With r2SCAN+U, we obtain for the (10-2) surface of Li2NiMn(PO4)2 (space group P21/m) a surface energy of 0.67 J/m².
Calculations on the Cu2Ni5Sb(112) surface (space group #139) (no spin) with r2SCAN+rVV10 yield a surface energy of 2.20 J/m².
With DFT (r2SCAN), we obtain for the Ba2NaO(010) surface (space group #67) a surface energy of 0.24 J/m².
With DFT (r2SCAN), we obtain for the ZnBa(110) surface (space group #221) a surface energy of 0.47 J/m².
With DFT (r2SCAN), we obtain for the Tl2Se(01-12) surface (space group #164) (remark: perhaps lowered by a distortion) a surface energy of 0.15 J/m².
Calculations on the CrV2Ti(110) surface (space group #71) with DFT (r2SCAN) yield a surface energy of 2.54 J/m².
Calculations on the AlFe7(321) surface (space group #229) with DFT (r2SCAN) yield a surface energy of 2.57 J/m².
Calculations on the W2Y2C3(20-1) surface (space group #12) with DFT (r2SCAN) yield a surface energy of 2.21 J/m².
With DFT (r2SCAN), we obtain for the Fe13Si2(001) surface (space group #2) a surface energy of 2.44 J/m².
Calculations on the (010) surface of BaLaInO4 (space group Pca21) with DFT (r2SCAN) yield a surface energy of 0.77 J/m².
With DFT (r2SCAN), we obtain for the Au2O3(100) surface (space group #43) a surface energy of 1.50 J/m².
Calculations on the defect chalcopyrite Ga2CdTe4(110) surface (space group #82) with r2SCAN+rVV10 (remark: may be polar) yield a surface energy of 0.54 J/m².
Calculations on the Pd7Mn3(31-1) surface (space group #12) with r2SCAN+rVV10 yield a surface energy of 2.09 J/m².
Calculations on the (001) surface of HfZrC2 (space group P4/mmm) with DFT (r2SCAN) yield a surface energy of 1.79 J/m².
With DFT (r2SCAN), we obtain for the (10-14) surface of CaCu4P2 (space group R-3m) a surface energy of 0.96 J/m².
With DFT (r2SCAN), we obtain for the Mo3SrO10(100) surface (space group #14) a surface energy of 0.19 J/m².
Calculations on the (100) surface of Nb4NiSi (space group P4/mcc) (no spin) with DFT (r2SCAN) yield a surface energy of 2.74 J/m².
With DFT (r2SCAN), we obtain for the SrB2O4(001) surface (space group #60) a surface energy of 0.38 J/m².
Calculations on the NbO2(010) surface (space group #14) with r2SCAN+rVV10 yield a surface energy of 1.44 J/m².
Calculations on the SnPtSr(210) surface (space group #62) with r2SCAN+rVV10 yield a surface energy of 0.98 J/m².
With DFT (r2SCAN), we obtain for the InCuTeS(20-1) surface (space group #9) a surface energy of 0.40 J/m².
Calculations on the Mo2Hf2C3(101) surface (space group #12) with DFT (r2SCAN) yield a surface energy of 2.22 J/m².
With r2SCAN+rVV10, we obtain for the NaCs2AsBr6(210) surface (space group #225) a surface energy of 0.28 J/m².
Calculations on the InSb2Te(0001) surface (space group #164) with r2SCAN+rVV10 yield a surface energy of 0.15 J/m².
With DFT (r2SCAN), we obtain for the RhHfSi(001) surface (space group #62) a surface energy of 2.39 J/m².
With DFT (r2SCAN), we obtain for the chalcopyrite SnMgAs2(211) surface a surface energy of 0.74 J/m².
Calculations on the TiScO(10-11) surface (space group #164) with DFT (r2SCAN) yield a surface energy of 1.54 J/m².
With r2SCAN+rVV10, we obtain for the BiCa3N(10-10) surface (space group #194) a surface energy of 0.97 J/m².
Calculations on the MnSbSe2Cl(20-1) surface (space group #12) with DFT (r2SCAN) (remark: may be polar) yield a surface energy of 0.23 J/m².
Calculations on the zinc blende GeSi(210) surface with r2SCAN+rVV10 yield a surface energy of 1.54 J/m².
With DFT (r2SCAN), we obtain for the (110) surface of Hf3Al3N (space group Fd-3m) a surface energy of 1.93 J/m².
Calculations on the CoFe4Si(102) surface (space group #123) with DFT (r2SCAN) yield a surface energy of 2.40 J/m².